First-principles data

At the r²SCAN+rVV10 level, V3N2 [R-3c] shows a density of states within about 0.4 eV of the Fermi level of 0.649 states/eV per atom. According to DFT (PBEsol), neutral V(Rh) in TaRhCu4 [F-43m, #216] (calculated in a cell of 24 atoms) has a density of states within about 0.4 eV of the Fermi level of 0.474 states/eV per atom.